Computed values

Q: What does GGA-PBEsol give for chalcopyrite CuGaSe2 (space group I-42d)?
A: The bulk modulus K is 71 GPa.
Measurements on it find a bulk modulus of 71 GPa (chalcopyrite).

Task: estimate the SevenNet-0 (machine-learned potential) result for La2Cd3Ga2 (space group C2/m).
Answer: bulk modulus K 54 GPa

Q: What does GGA-PBEsol give for HfTiMo2N2 (space group Imma)?
A: The bulk modulus K is 268 GPa.

Task: estimate the GGA-PBEsol result for Ta3Ti2V2C7 (space group R-3m).
Answer: bulk modulus K 311 GPa

Task: estimate the MACE-MPA-0 (machine-learned potential) result for BaMgBiH (space group P4/nmm).
Answer: bulk modulus K 28 GPa

Q: What does GGA-PBEsol give for HfFe4Ge2 (space group P42/mnm)?
A: The bulk modulus K is 204 GPa.

Q: What does GGA-PBEsol give for NiAuSnBi (space group P3m1)?
A: The bulk modulus K is 100 GPa.

Task: estimate the MACE-MPA-0 (machine-learned potential) result for Na2Li3SbO5 (space group Cm).
Answer: bulk modulus K 66 GPa

Task: estimate the GGA-PBEsol result for Sc3InGa4O12 (space group C2/m).
Answer: bulk modulus K 188 GPa

Q: What does GGA-PBEsol give for PbGe5Se6 (space group P-62m)?
A: The bulk modulus K is 56 GPa.

Task: estimate the HSE06 hybrid DFT result for K3H2F (space group P-3m1).
Answer: bulk modulus K 19 GPa

Q: What does MACE-MPA-0 (machine-learned potential) give for TiNb3Al8 (space group Cm)?
A: The bulk modulus K is 145 GPa.

Task: estimate the SevenNet-l3i5 (machine-learned potential) result for CdAlBiTe (space group Cm).
Answer: bulk modulus K 36 GPa

Q: What does MACE-MPA-0 (machine-learned potential) give for V3WCo4Ge4 (space group Pm)?
A: The bulk modulus K is 207 GPa.

Task: estimate the r2SCAN meta-GGA result for Li3Al2GaS6 (space group Cm).
Answer: bulk modulus K 64 GPa

Q: What does BEEF-vdW give for Ca6SiGeO2 (space group Fm-3m)?
A: The bulk modulus K is 56 GPa.

Q: What does PET-OMat-S (machine-learned potential) give for TaNbAs4 (space group P1)?
A: The bulk modulus K is 115 GPa.

Task: estimate the MACE-MPA-0 (machine-learned potential) result for Hf8B5C3 (space group I4/mmm).
Answer: bulk modulus K 194 GPa

Task: estimate the GGA-PBEsol result for Ti3VFe4 (space group P4/mmm).
Answer: bulk modulus K 217 GPa

Task: estimate the GGA-PBEsol result for ScHfZn2 (space group Fm-3m).
Answer: bulk modulus K 104 GPa

Task: estimate the r2SCAN meta-GGA result for scandium monogermanide (ScGe) (space group P21/m).
Answer: bulk modulus K 97 GPa

Q: What does PET-OMat-S (machine-learned potential) give for Ba3Hf3As2P4 (space group P-1)?
A: The bulk modulus K is 69 GPa.

Task: estimate the PET-MAD-S 1.6 (machine-learned potential) result for Ga2In8As3PSb6 (space group Pm).
Answer: bulk modulus K 49 GPa

Q: What does MACE-MPA-0 (machine-learned potential) give for Ba2Pb2Ta3NbO12 (space group I4mm)?
A: The bulk modulus K is 167 GPa.

Task: estimate the PET-OMAD-S (machine-learned potential) result for MoPd8 (space group I4/mmm).
Answer: bulk modulus K 207 GPa

Q: What does PET-OMat-S (machine-learned potential) give for copper aluminium ditelluride (CuAlTe2) (space group P3m1)?
A: The bulk modulus K is 46 GPa.

Task: estimate the GGA-PBEsol result for Ba3Pt7Ga2 (space group C2/m) (remark: doubtful: it relaxed to a cell whose proportions differ from the given one's by over 8%).
Answer: bulk modulus K 122 GPa

Q: What does PET-OMat-S (machine-learned potential) give for Ca4Pd2N (space group I4/mmm)?
A: The bulk modulus K is 49 GPa.

Q: What does GGA-PBEsol give for Ni2Sn2Sb (space group P21/m)?
A: The bulk modulus K is 100 GPa.

Task: estimate the MACE-MPA-0 (machine-learned potential) result for Pb3S2Br2 (space group C2/m).
Answer: bulk modulus K 14 GPa

Task: estimate the GGA-PBEsol result for Cs5CuSb2 (space group R-3m).
Answer: bulk modulus K 14 GPa

Q: What does PET-OMat-S (machine-learned potential) give for RhPtNi2 (space group P4mm)?
A: The bulk modulus K is 211 GPa.